Calculated properties

| Compound | System | Theory | Remark | ΔEIS vs. DB⁰ + H₂S(g) [eV] | EFS relative to neutral DB + H₂S(g) [eV] |
|---|---|---|---|---|---|
| a Si dangling bond (backed by two Ge and one O) near the interface of HfO2/SiO2 on Si0.75Ge0.25(001) strained to Si | 0.4 Å into the Si0.75Ge0.25 from interface 4, the lower (001) face of Si0.75Ge0.25 against SiO2, total charge 0, reaction: among the atoms of Si• + H2S, a step that breaks Hf-S and forms Si-S and Hf-H | HSE06 | one path at one site in one model; not checked against measurements | -0.32 | 0.14 |